According to HSE06, Ba₃O₉VZr₂ in C2/m has a calculated band gap of 2.65 eV.
At the r²SCAN+rVV10 level, Rb3PaNp2S6 in C2/m shows a states at Fermi level with spin-orbit coupling of 0.42 per eV per atom.
At the r²SCAN level, the 119Sn Mössbauer spectrum of Ca₂Rh₂Sn₃ in C2/m shows a mean isomer shift against CaSnO3 or SnO2 of 1.82 mm/s.
At the r²SCAN level, K2Be5As4 in Cmcm shows a volume of 16.9 Å³/atom.
At the r²SCAN level, Mn2Pd8Te in Immm shows a calculated band gap with spin-orbit coupling of 0.00 eV.
According to HSE06, AgO₆Pd₃ in Cmmm has a calculated band gap of 0.00 eV.
According to r²SCAN, Ba₅In₄Sr₄ in I4/m has a magnetisation of 0.019 T and a spin polarisation at Fermi level of 10 %.
According to r²SCAN, In₂YZr in Cmmm has a volume of 24.0 Å³/atom.
At the r²SCAN level, O₆Pt₂Rb₃ in R3̄ shows a net magnetic moment of 0.09 μB/atom.
At the r²SCAN+rVV10 level, Tl3Pr2PmS6 in C2/m shows a distance to the next valence band of 1.07 eV.
At the r²SCAN level, Ga₃PtY₄ in Pmm2 shows a bulk modulus of 78 GPa.
At the r²SCAN level, Ba₂O₆SrW in P2₁/c shows a volume of 15.8 Å³/atom.
According to r²SCAN, CuIrNi in Cmcm has a states at the Fermi level of 0.90 per eV per atom.
At the r²SCAN + spin-orbit coupling level, AsH₂O₃RbSe in Cm shows a valence spin splitting of 29 meV, a valence spin splitting coefficient α of 0.19 eV Å, a conduction spin splitting of 0.00 meV and a conduction spin splitting coefficient α of 0.11 eV Å.
At the r²SCAN level, Ir₂Y₂Zn₁₅ in R3̄m shows a mean Bader basin volume (Y) of 16.1 Å³, a mean Bader basin volume (Ir) of 20.7 Å³ and a mean Bader basin volume (Zn) of 14.6 Å³.
At the r²SCAN level, C₂NiTm in Amm2 shows an elastic constant (C11) of 237 GPa, an elastic constant (C12) of 66.4 GPa, an elastic constant (C13) of 82.2 GPa, an elastic constant (C22) of 430 GPa, an elastic constant (C23) of 181 GPa and an elastic constant (C33) of 365 GPa.